formula, symmetry, system, method, remark, result
gas-phase reaction ZrCl3(NCO) → ZrCl3 + NCO, -, -, PBE0-D3(BJ), -, "Zr-L bond length in the reactant (L = leaving ligand, bound through N) 2.001 Å; Wiberg-Mayer bond order to the leaving group (total) 0.92; relaxed stretching force constant of the bond being broken 330 N/m; net Bader charge on the leaving group in the reactant -0.62 e; non-ZPE-corrected dissociation energy to fragments in their unrelaxed geometries 515 kJ/mol"
elementary step Al(C₂H₅)₂Br* → Al(C₂H₅)₂* + Br* on the Al-terminated (110) surface of γ-TiAl, -, -, harmonic transition-state theory on optB88-vdW//rev-vdW-DF2, the same calculation in rev-vdW-DF2 missed its lab check on barriers; a reactant or product has no intact minimum; further bonds break past the saddle, lg(k_fwd/s⁻¹) at 200 °C 11.3; lg(k_fwd/s⁻¹) at 300 °C 11.5; lg(k_fwd/s⁻¹) at 400 °C 11.7; log10 of the reactive sticking coefficient at 300 °C 0.0
clean (110) surface of molybdenum, -, "reaction MoO2(acac)2 → C10H13MoO6* + H* (by C-H scission; MoO2(acac)2 = bis(acetylacetonato)dioxomolybdenum) at a full inhibitor layer of acetylacetone (enol) (bound by Hacac → C5H7O2* + ½ H2; 3.3 per nm²), 1.54 nm² supercell", r2SCAN+rVV10, "not checked against measurements; a product has no bond to the surface, and might desorb", "reaction energy before product desorption, relative to the separated reactants -0.43 eV"
HCl* + O* → OH* + Cl* on Co(0001), -, -, rev-vdW-DF2, not checked against measurements, ΔE of reaction with adsorbates at infinite separation -1.52 eV
SiC (carborundum), No. 186, "Ge substituting for Si at the (0001) single Shockley-type stacking fault, (4,2) in Zhdanov notation,, 6H, Zhdanov sequence towards the Si face, q = 0", DFT (r2SCAN), not checked against measurements, "E_seg at the site nearest the fault plane, negative for binding 0.020 eV; segregation energy at the lowest-energy site near the fault (negative = bound) 0.000 eV"
gaseous PtO(OH)⁻, -, "triplet, anion of: hydroxooxoplatinum", ωB97X-D3(BJ), -, vibrational zero-point energy 0.396 eV
clean Mo(110) vs. amorphous SiO₂ with 4.1 OH/nm², -, "initial uptake of MoCl5 after the inhibitor acetylacetone (enol) (100 Pa; a layer with a one-molecule gap in each cell wherever it stays), precursor pressure at the surface 10 Pa", transition-state theory on r2SCAN+rVV10 (no better than guessing on published processes), "this method missed its lab check on sticking probabilities; first steps on ideal surfaces, not a film's selectivity; one patch of a glass that a learned potential made; the slab has a lower form; this approach missed its lab check on selectivity; uptake on Mo(110) may be too high; uptake on SiO2 may be too low", log10 of the ratio of the uptake rate on Mo(110) to that on SiO₂ at 250 °C 1.0; log10 of the ratio of the uptake rate on Mo(110) to that on SiO₂ at 400 °C 1.8; log10 of the ratio of the uptake rate on Mo(110) to that on SiO₂ at 550 °C 2.2
monoclinic (P21/c) ZrO2 with Ca on 3.12% of the cation sites and compensating vacancies on 1.56% of the O sites, -, "clamped to the polar phase's (001) plane at -2% biaxial strain, in its own lowest orientation, one quasi-random Zr31CaO63 cell", r2SCAN+rVV10, -, "Q_Bader(Ca), mean 1.57 e; Q_Bader(Zr), mean 2.67 e; Q_Bader(O), mean -1.34 e"
amorphous InGaZnO₄, -, "O atom (bonded to 2 Ga and 1 Zn; 2.68 Å from the defect) at an O vacancy holding two H (charge 0; as two H on metals; the missing O was bonded to 2 In, 1 Ga and 1 Zn; nearest metals In at 2.1 Å, Zn at 2.2 Å, Ga at 2.3 Å, In at 2.6 Å and Zn at 3.0 Å)", DFT (r2SCAN), such values missed their lab check; a learned potential made the glass, ¹⁷O NMR quadrupolar coupling parameter C_Q 5.64 MHz; EFG asymmetry parameter η 0.19
"dehydrated a-SiO₂ (strained, exposed Si sites, 1.4 free OH nm⁻²)", -, "surface Si atom (bonded to 3 O, and to I of the adsorbate; 1.6 Å below the adsorbate-free surface's top heavy atom) beside reacted HfI4 (inserted into a surface Si-O bond), adsorbed at a surface density of 0.69 × 10¹⁴ per cm²", PBEsol ΔSCF on r2SCAN+rVV10 geometries, "its lab check passed, but had no case like this; one small patch, and a learned potential made the glass; the surface is metastable, as it has a lower form; other products may be lower", BE(Si 2p3/2) relative to E_vac of the surface prior to adsorption (single-line experimental calibration) 108.90 eV; ΔBE(Si 2p3/2) vs. the substrate peak 0.33 eV
isolated neutral F–Hf diatomic system, -, "ΔE = E_pair − ΣE_atom, lowest electronic state identified", scalar-relativistic r2SCAN, "not checked against measurements; lacks spin-orbit coupling, which matters here", interaction energy at a separation of 0.8 Å 159.5 eV; interaction energy at a separation of 0.9 Å 92.49 eV; interaction energy at a separation of 1 Å 54.05 eV; interaction energy at a separation of 1.1 Å 30.42 eV; interaction energy at a separation of 1.2 Å 15.53 eV; interaction energy at a separation of 1.3 Å 6.047 eV
isolated neutral Y–Cs diatomic system, -, "lowest state found, impact parameter b = 0, vs. E_cm", scalar-relativistic ωB97M-V, not checked against measurements, turning-point distance for a collision energy of 1000 eV 0.707 Å; turning-point distance for a collision energy of 3000 eV 0.502 Å
Si dangling bond back-bonded to three O atoms near the interface of SiO₂ on the polar (0001) and (000-1) faces of 4H-SiC, -, "4.6 Å into the amorphous SiO2 from interface 1, the Si face, (0001), of 4H-SiC against SiO2, total charge 0, reaction: Si• + HCl → Si-Cl + H", LC-ωPBE, one path at one site in one model; not checked against measurements, relative energy of the initial state (zero: separated neutral dangling bond and HCl gas molecule) 0.26 eV; final-state energy relative to the isolated neutral dangling bond and gas-phase HCl -0.04 eV; reaction energy from isolated reactants to isolated products -0.13 eV
"near-interfacial V_O defect with one F atom added, a-Al₂O₃ on a-InGaZnO₄", -, 1.5 Å into the a-InGaZnO₄ from interface 1, hybrid DFT (HSE06), one site in one model; shallow levels aren't counted, equilibrium charge state over the entire bandgap of amorphous InGaZnO₄ 1 e
clean C54-TiSi₂(001), -, "tetraisopropoxohafnium adsorbed, 1.57 nm² periodic slab, gas held at 10 Pa", transition-state theory on rev-vdW-DF2//r2SCAN+rVV10, not checked against measurements; includes a rearrangement of the surface; the slab has a lower form, "log₁₀ of the equilibrium fractional surface coverage of the undissociated molecule at 250 °C, reactions excluded 0.0"
monoclinic zirconium(IV) oxide, No. 14, "diffusion of interstitial Cu, path: the lowest for long-range travel, charge +2", DFT (PBEsol), a rival form or path lies close; the supercell may bias an open shell's anisotropy; not checked against measurements, strain derivative of the migration barrier for biaxial strain in the (001) plane (tensile positive) -104 meV/%; strain derivative of the migration barrier for uniaxial stress along [100] (tensile strain positive) 44 meV/%
zinc-blende SiGe, No. 216, "interstitial Br atom (Brᵢ), ordered phase of the alloy, lowest-energy point on the hopping path", hybrid DFT (HSE06), a rival form or path lies close; not checked against measurements, "lowest eigenvalue of the elastic dipole tensor in charge state +1, with the Fermi level at the VBM (positive for lattice expansion) 6.0 eV; intermediate principal value of the elastic dipole tensor (positive = expansive) for charge state +1, Fermi level at the VBM 8.1 eV; P_1 in the +1 charge state for E_F = E_v (elastic dipole principal values ordered P_1 ≥ P_2 ≥ P_3, positive for dilatation of the crystal) 30.1 eV"
zinc-blende boron monoarsenide, -, "interstitial Mg atom (Mgᵢ), defect charge +2, concentration 1e20 cm⁻³, carrier-phonon scattering not included", HSE06 (partly with r2SCAN force constants) + T-matrix and Boltzmann transport, "the same calculation in r2SCAN missed its lab check on dopants that give free carriers; from a small supercell, whose images affect the defect strongly", mean defect-induced phonon scattering rate at 1.5 THz 0.12 ns⁻¹; mean defect-induced phonon scattering rate at 2 THz 0.41 ns⁻¹; mean defect-induced phonon scattering rate at 3 THz 2.8 ns⁻¹; mean defect-induced phonon scattering rate at 4 THz 16 ns⁻¹; mean defect-induced phonon scattering rate at 6 THz 93 ns⁻¹; mean defect-induced phonon scattering rate at 8 THz 94 ns⁻¹
amorphous 2:1:2 indium-gallium-zinc oxide, -, "O atom (bonded to 3 In and 1 Zn; to 2 In and 1 Zn without the defect; 3.90 Å from the defect) at an O vacancy holding two H (charge +2; as one H on metal and a hydroxyl; the missing O was bonded to 2 In and 2 Zn; nearest metals In at 2.2 Å, In at 2.6 Å, Zn at 2.7 Å, Zn at 3.0 Å and In at 3.8 Å)", HSE06 on r2SCAN geometries, such values missed their lab check; a learned potential made the glass; the structure isn't a minimum in HSE06, ¹⁷O NMR quadrupolar coupling parameter C_Q 6.11 MHz
gas-phase reaction MoO2Br2 + cyclo[OSiH2OSiH2] → MoO2(OSiH2OSiH2Br)Br, -, second reactant: a molecular model of a siloxane ring of two Si; surface modeled: silica, ωB97M-V//ωB97X-D3(BJ), -, Eckart tunneling correction factor for the highest transition state at 100 °C 1; Eckart tunneling correction factor for the highest transition state at 200 °C 1; Eckart tunneling correction factor for the highest transition state at 300 °C 1; Eckart tunneling correction factor for the highest transition state at 400 °C 1
reaction Ir(acac)2* → Ir(acac)* + acac* on Al/Ir-terminated IrAl(110), -, acac: acetylacetonate, RPBE//rev-vdW-DF2, DFT didn't follow the whole path, barrier height from the adsorbed reactant to the transition state 1.39 eV
CsCl-type nickel monoaluminide, -, substitutional Nb on the Al site (Nb_Al), DFT (PBEsol), not checked against measurements, "elastic dipole P, with P_ij = P δ_ij (positive for expansion of the host) 7.1 eV"
F_Se defect in a free-standing 1T-PtSe₂ monolayer, -, -, hybrid DFT (HSE06), such values missed their lab check, (0/+) donor level above the valence band 0.74 eV; (0/+) donor level below the conduction band 1.24 eV; ε(+1/0) vs. vacuum -5.40 eV; (-/0) acceptor level above the valence band 1.70 eV; (-/0) acceptor level below the conduction band 0.28 eV; ε(0/-1) vs. vacuum -4.44 eV
cubic gallium monoarsenide, -, "Be–H defect pair (Be_Ga–Hᵢ), charge 0, C3v symmetry, atom: the defect's Be, with 1 H and 3 As as neighbours", DFT (r2SCAN), -, on-site force constant along the stiffest axis (all other atoms fixed) 9.13 eV/Å²; on-site force constant along the intermediate principal axis (all other atoms fixed) 9.09 eV/Å²; self-force constant along the softest principal axis with the rest of the lattice frozen 3.32 eV/Å²
baddeleyite-type hafnium(IV) oxide, -, "Nb–vacancy defect pair (Nb_Hf–V_O), on O bonded to 3 Hf at 2.08 Å on average, magnetization 0 μB per cell at charge +3 and 1 μB per cell at charge +2", DFT (r2SCAN), "the pair isn't bound at some charges; from an extrapolated curve; such barriers missed their lab check, and real ones can be far lower", classical electron capture barrier at charge +3 from the configuration coordinate diagram 0.50 eV
TiN(001)/monoclinic HfO₂(010)/TiN(001) capacitor, -, Ti atom (bonded to 1 H at 1.85 Å and 5 N at 2.01 to 2.18 Å; bonded to the added H; in the electrode's outer plane) at interstitial H (1.7 Å into the monoclinic HfO2(010) from the electrode's outer plane) in a stack, r2SCAN ΔSCF, "atoms' shifts narrowly missed their lab check; one small model of the interface; the stack has a lower, rebuilt form; includes a wider rearrangement of the stack; atoms move off their sites", Ti 2p core-level shift (CLS) referenced to the same atom in the defect-free cell -0.15 eV
reaction RuO(EtCp)* → Ru(EtCp)* + O* on Ru(10-11), -, -, r2SCAN+rVV10//rev-vdW-DF2, this method puts whole depositions too far uphill, ΔE of reaction with adsorbates at infinite separation -0.53 eV
H-covered Si(110), -, "reaction Si2H6(g) + H* → SiH3* + SiH4(g) (exchange with a surface group; the molecule's Si atom gives one of its own H atoms to the leaving group, and takes the surface's) at a surface Si atom, 1.25 nm² cell", rev-vdW-DF2//r2SCAN+rVV10, not checked against measurements, "transition-state energy relative to the adsorbed state 1.71 eV; transition state energy with respect to the isolated reactants 1.47 eV; E_a,rev (from adsorbed products) 1.85 eV; overall kinetic barrier for reaction and desorption (largest cumulative climb between any state and a later one) 1.71 eV"
bixbyite diindium trioxide, No. 206, "substitutional Hf on the In site (Hf_In), at the 24d position, 6 × O at ⟨d⟩ = 2.19 Å, all Δμ = 0 relative to the elements", r2SCAN with HSE06 band edges, not checked against measurements, defect formation energy E^f for a mid-gap Fermi level -6.78 eV; favoured charge state with the Fermi energy at the middle of the band gap 1 e
α-Si3N4, P31c, "vanadium (V, which isn't a vacancy) on Si's site, on the 6c site with 4 N neighbours at a mean 1.74 Å", DFT (r2SCAN), -, Bader charge on V for defect charge state q = +1 2.07 e; Bader charge on V for defect charge state q = 0 1.94 e; Bader charge on V for defect charge state q = -1 1.73 e; Bader charge on V for defect charge state q = -2 1.43 e
amorphous oxide of Ga and Zn in the atomic ratio 2:1, -, "O atom (bonded to 3 Ga and 1 Zn; to 2 Ga and 1 Zn without the defect; 3.16 Å from the defect) at an O vacancy holding one H (charge -1; as H on metal; the missing O was bonded to 2 Ga and 1 Zn; nearest metals Ga at 1.4 Å, Zn at 1.5 Å, Ga at 2.1 Å, Zn at 3.1 Å and Ga at 3.3 Å)", DFT (r2SCAN), "such values missed their lab check; a learned potential made the glass; metals trap two of the electrons, and in HSE06 such forms are almost never as stable as charge +1", ¹⁷O NMR quadrupolar coupling parameter C_Q 1.60 MHz; EFG asymmetry parameter η 0.64
fcc-Rh(111)/hcp-Ti(0001)/fcc-Rh(111) with a 2-atomic-layer Ti film, -, "stack listed bottom to top, 16:13:16 surface unit cells, maximum strain 1%, twist between close-packed rows of successive crystals 14° then 14°, leads twinned", LAK + Landauer transport, the same calculation in r2SCAN missed its lab check on sharp joins of pure metals; an idealized interface; a lower structure may exist, resistance–area product (RA) 1.44 fΩ m²; average reflection probability R 76.3 %; G/A (Landauer) 0.5298 ×10¹⁵ S/m²